Ag(111) (Fm-3m)/Ti6O(0001) (P-31c) | r²SCAN+rVV10 | interface separation energy: 3.39 J/m2 | shortest interatomic distance across the interface: 2.85 angstrom | contact potential: -0.190 eV
Li(100) (Im-3m)/SiC2N4(100) (Pn-3m), lattice match 4 | r²SCAN+rVV10 | shortest interatomic distance across the interface: 2.02 angstrom | dipole-induced potential shift at the interface: -1.13 eV
Pm-3m CoAl(100) on Fm-3m BaO(100), fit 2 | r²SCAN+rVV10 (remark: this method failed a lab check: work of separation) | interface separation energy: 1.88 J/m2
MoGe2(001) (Pnma)/SrS(100) (Fm-3m) | r²SCAN+rVV10 | shortest interatomic distance across the interface: 2.53 angstrom | dipole-induced potential shift at the interface: 1.53 eV
ZrTe5(010) (Cmcm)/La4O4Se3(100) (Amm2) | r²SCAN+rVV10 (remark: this method failed a lab check: work of separation) | interface separation energy: 0.395 J/m2
PbTi3O7(001) (P2_1/m)/TeO2(110) (P4_12_12) | r²SCAN+rVV10 | interface separation energy: 0.955 J/m2 | shortest interatomic distance across the interface: 1.88 angstrom | dipole-induced potential shift at the interface: 0.469 eV
F-43m ScPdSb(110) on F-43m AlAs(110) | r²SCAN+rVV10 | interface separation energy: 1.26 J/m2 | shortest interatomic distance across the interface: 2.45 angstrom | dipole-induced potential shift at the interface: -0.432 eV
PtGe2(010) (Pnnm)/Pb2ZrTiO6(110) (I4mm) [perovskite (100)] | r²SCAN+rVV10 (remark: this method failed a lab check: work of separation) | interface separation energy: 1.21 J/m2
In(110) (I4/mmm)/Pt2Ge3(001) (Pnma) | r²SCAN+rVV10 | interface separation energy: 1.70 J/m2 | shortest interatomic distance across the interface: 2.72 angstrom | contact potential: -0.497 eV
P63/mmc Er(10-10) on F-43m SiGe(110) | r²SCAN+rVV10 (remark: this method failed a lab check: work of separation) | interface separation energy: 3.04 J/m2
monoclinic Y2Mo3Si4 (yttrium molybdenum silicide) (space group P2_1/c), partner: Cu(111), face: (1 0 0) | a learned potential, on a structure that it relaxed and DFT didn't | adhesion work with the copper (111) surface predicted by a machine-learned interatomic potential on its own optimized geometry, without DFT optimization: 2.81 J/m2 | ratio of work of adhesion to work of cohesion for the interface with Cu(111) (relaxed and evaluated with a machine-learning interatomic potential, without DFT relaxation): 0.79 | specific interfacial energy with the (111) face of copper from an ML force field (geometry optimised by the force field rather than DFT): 0.90 J/m2
Fm-3m Pb(100) on R-3c TeO3(11-20), fit 2 | r²SCAN+rVV10 (remark: this method failed a lab check: work of separation) | interface separation energy: 2.51 J/m2
D019 Mn3Ge (30-31) | DFT-r2SCAN | surface energy γ: 1.31 J/m2
ScAl3(111) (Pm-3m) contact on Ag2BaS2(0001) (P-3m1) | r²SCAN+rVV10 with HSE06 band edges (remark: this method failed a lab check: a barrier's change between two metals on one substrate) | electron injection barrier: 0.571 eV | hole injection barrier: 1.42 eV
MoN(10-10) (P6_3mc)/ThN(100) (Fm-3m) | r²SCAN+rVV10 | interface separation energy: 2.80 J/m2 | shortest interatomic distance across the interface: 2.39 angstrom | contact potential: 2.02 eV
BiOBr(001) (P4/nmm)/In2S3(001) (I4_1/amd) | r²SCAN+rVV10 with HSE06 band edges | valence band step from In2S3 to BiOBr: -1.52 eV | conduction band step from In2S3 to BiOBr: -0.659 eV
ZrC–ZnS(110) interface | DFT-r2SCAN | γ_int: 0.599 J/m2
R-3m Ba3As2O8(0001) on P42/mnm SnO2(101), fit 2 | r²SCAN+rVV10 with HSE06 band edges | valence band step from SnO2 to Ba3As2O8: 2.16 eV | conduction band step from SnO2 to Ba3As2O8: 5.58 eV
Nb4O5(100) (P4_2/nmc)/CdS(110) (F-43m) | r²SCAN+rVV10 | shortest interatomic distance across the interface: 2.43 angstrom | dipole-induced potential shift at the interface: -0.386 eV
1L-PbO/1L-Cu2WS4 | r²SCAN+rVV10 | Eb: 11.6 meV/Å² | van der Waals gap: 3.42 angstrom | interface dipole (ID): -0.291 eV
Ta2Se3(10-1) (P2_1/m)/TaN(10-10) (P-6m2) | r²SCAN+rVV10 | interface separation energy: 0.486 J/m2 | shortest interatomic distance across the interface: 3.13 angstrom | contact potential: -0.881 eV
OsSb2(010) (Pnnm)/InP(110) (F-43m) | r²SCAN+rVV10 with HSE06 band edges | valence band step from InP to OsSb2: 0.137 eV | conduction band step from InP to OsSb2: -0.360 eV
Fm-3m Al(100) on Fm-3m LiF(100) | r²SCAN+rVV10 | shortest interatomic distance across the interface: 3.09 angstrom | dipole-induced potential shift at the interface: 0.705 eV
amorphous SiO2/HfO2 with an oxide layer of Mg | DFT-r2SCAN (remark: a learned potential made the glass) | Vth shift: -0.404 V | added stack thickness Δt: 1.50 angstrom | formation energy E_f per cation (crystalline oxide reference): 0.069 eV